hydroxylated wurtzite ZnO(0001), with 5.6 bridging OH per nm², O atom (in HO2; bonded to O, and to 2 Zn of the surface) of the adsorbed product of the step OH* + H2O2 → OOH* + H2O, coverage 0.92 per nm² by r²SCAN on r²SCAN+rVV10 geometries (remark: the slab has an unscreened polarization field; the product may have lower forms; less sure, as electrons probably drifted into a level that the hole pulls down) -> Bader atomic charge q(O) in the core-hole final state, hole charge counted -0.35 e, change in adsorbate Bader electron population from the ground state to the core-hole state (overestimates electron transfer) 0.44
monoclinic ZrO2 (P21/c), La on Zr's site next to a vacancy of O, charge -1, on the O site with 3 Zr at 2.05 to 2.16 Å by DFT-r2SCAN (remark: the vacancy's electrons may be shared out unevenly) -> net Bader charge of one oxygen atom located 2.3 Å from the centre of the defect -1.30 e, net Bader charge of one oxygen atom located 2.5 Å from the centre of the defect -1.29 e, net Bader charge of one oxygen atom located 2.6 Å from the centre of the defect -1.34 e, average Bader charge of 2 O atoms 2.7 Å from the defect center -1.35 e, net Bader charge of one zirconium atom located 2.7 Å from the centre of the defect 2.20 e, net Bader charge of one zirconium atom located 2.8 Å from the centre of the defect 2.10 e
clean surface of HfO2 in the amorphous phase, O atom (in C2H3O2; bonded to C, and to Hf of the surface) of reacted acetic acid (split into C2H3O2 (on Hf) and H (on O)), θ = 0.84 nm⁻² by r²SCAN on r²SCAN+rVV10 geometries (remark: one small patch, and a learned potential made the glass; other products may be lower) -> atoms-in-molecules (AIM) charge on O in the ground state -1.26 e, Bader atomic charge q(O) in the core-hole final state, hole charge counted -0.73 e, change in adsorbate Bader electron population from the ground state to the core-hole state (overestimates electron transfer) 0.22
hexagonal La2O3 (P-3m1, No. 164), nearest-neighbor Ge_{La}–Ge_{La} pair, charge -2, on the O site with 4 La at 2.37 to 2.45 Å, atom: O with 1 Ge at 1.83 Å and 2 La at 2.35 to 2.46 Å, part of the defect by DFT-r2SCAN -> QTAIM atomic charge of O in the ground state -1.35 e
Ru(0001) with 1 ML of H in fcc sites, O atom (in a molecule with no bond to the surface; bonded to C and Hf; O-C 1.39 Å, O-Hf 1.93 Å; one of 3 alike) of intact adsorbed Hf(OMe)4, θ = 0.99 nm⁻² by r²SCAN on r²SCAN+rVV10 geometries -> atoms-in-molecules (AIM) charge on O in the ground state -1.24 e
cubic Sc2O3 (Ia-3), vacancy of O next to interstitial H, charge +1 by DFT-r2SCAN (remark: the H fills the vacancy) -> net Bader charge of one oxygen atom located 4.0 Å from the centre of the defect -1.37 e, average Bader charge of 2 O atoms 4.2 Å from the defect center -1.37 e
bare (110)-oriented tungsten surface, O atom (in C4O4W; bonded to C, and to W of the surface) of the adsorbed product of the step W(CO)5* → W(CO)4* + CO* (earlier: W(CO)6 dissociates at its bond to CO), θ = 0.88 nm⁻² by r²SCAN on r²SCAN+rVV10 geometries (remark: the product may have lower forms) -> atoms-in-molecules (AIM) charge on O in the ground state -1.12 e, Bader atomic charge q(O) in the core-hole final state, hole charge counted -0.75 e, change in adsorbate Bader electron population from the ground state to the core-hole state (overestimates electron transfer) 0.85
sapphire (Al2O3), nearest-neighbor Hf_{Al}–Si_{Al} pair, charge 0, atom: O with 1 Si at 1.72 Å and 3 Al at 1.89 to 2.13 Å, 1.7 Å from the defect by DFT-r2SCAN -> QTAIM atomic charge of O in the ground state -1.68 e, Δq_Bader(O) relative to the pristine bulk -0.01 e